DFT results

When the reaction Ti(OCH3)4* + 4 H* (on O) → Ti vacancy holding 4 H + Ti(OCH3)4(g) at a top Ti atom (originally bonded to 5 O) on bare anatase TiO2(101) (1.55 nm² cell) is calculated with ωB97M-V//r2SCAN+rVV10 (remark: not checked against measurements; a state may be metastable), the E_des of the etch product is 2.81 eV.
When the reaction [C5H13O2Si]* + Mo(CO)6 → [C5H13O2Si]Mo(CO)5* + CO at a full inhibitor layer of trimethoxy(propyl)silane (bound by Si(nPr)(OMe)3 + H* → SiC5H13O2* + CH4O; 2.8 per nm²) on a-SiO₂ slab with 4.1 surface OH per nm² (A = 1.45 nm² per cell) is calculated with r2SCAN+rVV10 (remark: one patch of a glass that a learned potential made; the slab has a lower form), the Mo–O distance of the forming or breaking bond in the activated complex is 2.97 Å and the Mo–C distance of the forming or breaking bond in the activated complex is 3.04 Å.